DFT results

DFT-r2SCAN gives H at the Σ19 (116)[1-10] symmetric tilt grain boundary in bcc Mo (most stable site, one solute atom per 0.61 nm²) a r_min(H–Mo) measured from the solute of 1.95 angstrom, a Bader charge of the hydrogen solute of -0.54 e and a Voronoi cell volume of the H solute of 11.9 Å³.